Computed values

DFT (r2SCAN) gives RbRhF5 (Imma) an electron effective mass mn* (density of states) of 36 m0, a 300 K effective density of conduction-band states NC of 5.4e+21 cm⁻³, an energy separation to the next conduction band of the same spin of 0.54 eV, a hole eff. mass of 6.6 m0, a hole DOS mass mdh of 11 m0 and a valence band effective density of states Nv at 300 K of 9.4e+20 cm⁻³.
r2SCAN+rVV10 predicts that Sb2O2S (P2_1/m) has an electron effective mass mn* (density of states) of 3.1 m0, a 300 K effective density of conduction-band states NC of 1.4e+20 cm⁻³, an energy separation to the next conduction band of 0.53 eV, a hole eff. mass of 3.7 m0, a hole DOS mass mdh of 5.8 m0 and a valence band effective density of states Nv at 300 K of 3.5e+20 cm⁻³.
DFT (r2SCAN) predicts that LiYHfS4 (Imma) has an electron effective mass mn* (density of states) of 0.57 m0, a 300 K effective density of conduction-band states NC of 1.1e+19 cm⁻³, an energy separation to the next conduction band of 0.19 eV, a hole eff. mass of 0.75 m0, a hole DOS mass mdh of 0.91 m0 and a valence band effective density of states Nv at 300 K of 2.2e+19 cm⁻³.
DFT (r2SCAN) gives CuMgGe2O6 (C2/c) an electron effective mass mn* (density of states) of 9.9 m0, a 300 K effective density of conduction-band states NC of 7.8e+20 cm⁻³, an energy separation to the next conduction band of the same spin of 0.00 eV, a hole eff. mass of 7.1 m0, a hole DOS mass mdh of 6.6 m0 and a valence band effective density of states Nv at 300 K of 4.2e+20 cm⁻³.
r2SCAN+rVV10 predicts that Rb5I4Br (Immm) has an electron effective mass mn* (density of states) of 0.35 m0, a 300 K effective density of conduction-band states NC of 5.2e+18 cm⁻³, an energy separation to the next conduction band of 0.88 eV, a hole eff. mass of 3.0 m0, a hole DOS mass mdh of 3.6 m0 and a valence band effective density of states Nv at 300 K of 1.7e+20 cm⁻³.
r2SCAN+rVV10 gives BaAl2S4 (P4/nbm) an electron effective mass mn* (density of states) of 0.67 m0, a 300 K effective density of conduction-band states NC of 1.4e+19 cm⁻³, an energy separation to the next conduction band of 0.09 eV, a hole eff. mass of 1.5 m0, a hole DOS mass mdh of 3.9 m0 and a valence band effective density of states Nv at 300 K of 2e+20 cm⁻³.
DFT (r2SCAN) gives AgCu2F8 (P2_1/c) an electron effective mass mn* (density of states) of 14 m0, a 300 K effective density of conduction-band states NC of 1.4e+21 cm⁻³, an energy separation to the next conduction band of the same spin of 0.00 eV, a hole eff. mass of 14 m0, a hole DOS mass mdh of 10 m0 and a valence band effective density of states Nv at 300 K of 8e+20 cm⁻³.
r2SCAN+U gives Rb2CrF6 (Fm-3m) an electron effective mass mn* (density of states) of 20 m0, a 300 K effective density of conduction-band states NC of 2.2e+21 cm⁻³, an energy separation to the next conduction band of the same spin of 2.81 eV, a separation between the spin-up and spin-down conduction band minima of 1.47 eV, a hole eff. mass of 48 m0 and a hole DOS mass mdh of 22 m0.
r2SCAN+rVV10 predicts that C16H19NO2S (P-1) has an electron effective mass mn* (density of states) of 9.7 m0, a 300 K effective density of conduction-band states NC of 7.6e+20 cm⁻³, an energy separation to the next conduction band of 0.03 eV, a hole eff. mass of 12 m0, a hole DOS mass mdh of 10 m0 and a valence band effective density of states Nv at 300 K of 8.1e+20 cm⁻³.
DFT (r2SCAN) gives Ca2GeS4 (Ama2) an electron effective mass mn* (density of states) of 0.60 m0, a 300 K effective density of conduction-band states NC of 1.2e+19 cm⁻³, an energy separation to the next conduction band of 0.53 eV, a hole eff. mass of 1.4 m0, a hole DOS mass mdh of 1.8 m0 and a valence band effective density of states Nv at 300 K of 5.9e+19 cm⁻³.
DFT (r2SCAN) gives GaAl7O12 (R-3) an electron effective mass mn* (density of states) of 0.42 m0, a 300 K effective density of conduction-band states NC of 6.9e+18 cm⁻³, an energy separation to the next conduction band of 1.82 eV, a hole eff. mass of 4.2 m0, a hole DOS mass mdh of 10 m0 and a valence band effective density of states Nv at 300 K of 8.2e+20 cm⁻³.
DFT (r2SCAN) gives Na5BrCl4 (R-3m) an electron effective mass mn* (density of states) of 0.39 m0, a 300 K effective density of conduction-band states NC of 6.2e+18 cm⁻³, an energy separation to the next conduction band of 0.61 eV, a hole eff. mass of 2.4 m0, a hole DOS mass mdh of 4.1 m0 and a valence band effective density of states Nv at 300 K of 2.1e+20 cm⁻³.
r2SCAN+rVV10 predicts that K3TaPo4 (I-43m) has an electron effective mass mn* (density of states) of 1.5 m0, a 300 K effective density of conduction-band states NC of 4.5e+19 cm⁻³, an energy separation to the next conduction band of 0.00 eV, a hole eff. mass of 0.68 m0, a hole DOS mass mdh of 1.4 m0 and a valence band effective density of states Nv at 300 K of 4.2e+19 cm⁻³.
r2SCAN+rVV10 predicts that Cs2IrCl5F (I4mm) has an electron effective mass mn* (density of states) of 7.5 m0, a 300 K effective density of conduction-band states NC of 5.1e+20 cm⁻³, an energy separation to the next conduction band of the same spin of 2.04 eV, a separation between the spin-up and spin-down conduction band minima of 1.90 eV, a hole eff. mass of 5.4 m0 and a hole DOS mass mdh of 3.9 m0.
r2SCAN+rVV10 predicts that KNaTiBr6 (P312) has an electron effective mass mn* (density of states) of 9.4 m0, a 300 K effective density of conduction-band states NC of 7.3e+20 cm⁻³, an energy separation to the next conduction band of 0.00 eV, a hole eff. mass of 10 m0, a hole DOS mass mdh of 17 m0 and a valence band effective density of states Nv at 300 K of 1.7e+21 cm⁻³.
r2SCAN+rVV10 gives C10H21Br2N3 (P2_1) an electron effective mass mn* (density of states) of 4.9 m0, a 300 K effective density of conduction-band states NC of 2.7e+20 cm⁻³, an energy separation to the next conduction band of 0.00 eV, a hole eff. mass of 36 m0, a hole DOS mass mdh of 19 m0 and a valence band effective density of states Nv at 300 K of 2e+21 cm⁻³.
r2SCAN+U predicts that La3CeO6 (R-3) has an electron effective mass mn* (density of states) of 0.44 m0, a 300 K effective density of conduction-band states NC of 7.4e+18 cm⁻³, an energy separation to the next conduction band of the same spin of 0.59 eV, a separation between the spin-up and spin-down conduction band minima of 0.04 eV, a hole DOS mass mdh of 19 m0 and a valence band effective density of states Nv at 300 K of 2e+21 cm⁻³.
r2SCAN+rVV10 gives KTaS4 (C2/c) an electron effective mass mn* (density of states) of 0.61 m0, a 300 K effective density of conduction-band states NC of 1.2e+19 cm⁻³, an energy separation to the next conduction band of 0.77 eV, a hole eff. mass of 2.1 m0, a hole DOS mass mdh of 3.8 m0 and a valence band effective density of states Nv at 300 K of 1.8e+20 cm⁻³.
DFT (r2SCAN) gives SrCa2RhO5 (Immm) an electron effective mass mn* (density of states) of 6.6 m0, a 300 K effective density of conduction-band states NC of 4.3e+20 cm⁻³, an energy separation to the next conduction band of the same spin of 0.06 eV, a hole eff. mass of 7.5 m0, a hole DOS mass mdh of 11 m0 and a valence band effective density of states Nv at 300 K of 9.7e+20 cm⁻³.
DFT (r2SCAN) gives K2SrNb6F18 (R-3) an electron effective mass mn* (density of states) of 38 m0, a 300 K effective density of conduction-band states NC of 5.9e+21 cm⁻³, an energy separation to the next conduction band of 0.03 eV, a hole DOS mass mdh of 29 m0, a valence band effective density of states Nv at 300 K of 3.9e+21 cm⁻³ and an energy separation between the two highest valence bands of 1.04 eV.
DFT (r2SCAN) gives Na2WTe4O12 (C2/c) an electron effective mass mn* (density of states) of 4.5 m0, a 300 K effective density of conduction-band states NC of 2.4e+20 cm⁻³, an energy separation to the next conduction band of 0.00 eV, a hole eff. mass of 3.1 m0, a hole DOS mass mdh of 6.4 m0 and a valence band effective density of states Nv at 300 K of 4.1e+20 cm⁻³.
r2SCAN+rVV10 gives CsCuPo (C2/m) an electron effective mass mn* (density of states) of 0.17 m0, a 300 K effective density of conduction-band states NC of 1.7e+18 cm⁻³, an energy separation to the next conduction band of 0.43 eV, a hole eff. mass of 0.40 m0, a hole DOS mass mdh of 1.3 m0 and a valence band effective density of states Nv at 300 K of 3.7e+19 cm⁻³.
DFT (r2SCAN) gives Ca3InP3 (Pnma) an electron effective mass mn* (density of states) of 0.56 m0, a 300 K effective density of conduction-band states NC of 1.1e+19 cm⁻³, an energy separation to the next conduction band of 0.00 eV, a hole eff. mass of 0.57 m0, a hole DOS mass mdh of 0.73 m0 and a valence band effective density of states Nv at 300 K of 1.6e+19 cm⁻³.
r2SCAN+rVV10 gives Cs4Br3Cl (Cmmm) an electron effective mass mn* (density of states) of 0.39 m0, a 300 K effective density of conduction-band states NC of 6.1e+18 cm⁻³, an energy separation to the next conduction band of 0.38 eV, a hole eff. mass of 5.7 m0, a hole DOS mass mdh of 14 m0 and a valence band effective density of states Nv at 300 K of 1.4e+21 cm⁻³.
r2SCAN+rVV10 gives TlNpSe2Cl (P2_1/m) an electron effective mass mn* (density of states) of 11 m0, a 300 K effective density of conduction-band states NC of 9.3e+20 cm⁻³, an energy separation to the next conduction band of the same spin of 0.00 eV, a hole eff. mass of 2.4 m0, a hole DOS mass mdh of 3.8 m0 and a valence band effective density of states Nv at 300 K of 1.9e+20 cm⁻³.
r2SCAN+U+rVV10 predicts that Rb3NaTi2Cl9 (Cm) has an electron effective mass mn* (density of states) of 11 m0, a 300 K effective density of conduction-band states NC of 9.3e+20 cm⁻³, an energy separation to the next conduction band of the same spin of 0.12 eV, a separation between the spin-up and spin-down conduction band minima of 0.88 eV, a hole eff. mass of 3.8 m0 and a hole DOS mass mdh of 6.0 m0.
r2SCAN+U gives Ca12Co7FeO24 (P2) an electron effective mass mn* (density of states) of 14 m0, a 300 K effective density of conduction-band states NC of 1.3e+21 cm⁻³, an energy separation to the next conduction band of the same spin of 0.00 eV, a separation between the spin-up and spin-down conduction band minima of 0.01 eV, a hole eff. mass of 4.1 m0 and a hole DOS mass mdh of 4.1 m0.
r2SCAN+rVV10 gives LaYGeCl2 (P3m1) an electron effective mass mn* (density of states) of 1.1 m0, a 300 K effective density of conduction-band states NC of 3e+19 cm⁻³, an energy separation to the next conduction band of 1.82 eV, a hole eff. mass of 1.5 m0, a hole DOS mass mdh of 3.2 m0 and a valence band effective density of states Nv at 300 K of 1.5e+20 cm⁻³.
r2SCAN+U gives Ba2V3F12 (P-1) an electron effective mass mn* (density of states) of 15 m0, a 300 K effective density of conduction-band states NC of 1.5e+21 cm⁻³, an energy separation to the next conduction band of the same spin of 0.11 eV, a separation between the spin-up and spin-down conduction band minima of 1.54 eV, a hole eff. mass of 44 m0 and a hole DOS mass mdh of 15 m0.
r2SCAN+U predicts that Fr3CoF6 (P-1) has an electron effective mass mn* (density of states) of 23 m0, a 300 K effective density of conduction-band states NC of 2.7e+21 cm⁻³, an energy separation to the next conduction band of the same spin of 0.17 eV, a hole eff. mass of 21 m0, a hole DOS mass mdh of 12 m0 and a valence band effective density of states Nv at 300 K of 1e+21 cm⁻³.
r2SCAN+U gives Mg14NiCoO16 (Pmmm) an electron effective mass mn* (density of states) of 17 m0, a 300 K effective density of conduction-band states NC of 1.8e+21 cm⁻³, an energy separation to the next conduction band of the same spin of 0.37 eV, a hole eff. mass of 9.9 m0, a hole DOS mass mdh of 9.0 m0 and a valence band effective density of states Nv at 300 K of 6.7e+20 cm⁻³.
r2SCAN+rVV10 predicts that CH2ClI (Pna21) has an electron effective mass mn* (density of states) of 3.2 m0, a 300 K effective density of conduction-band states NC of 1.4e+20 cm⁻³, an energy separation to the next conduction band of 0.00 eV, a hole eff. mass of 6.9 m0, a hole DOS mass mdh of 9.3 m0 and a valence band effective density of states Nv at 300 K of 7.1e+20 cm⁻³.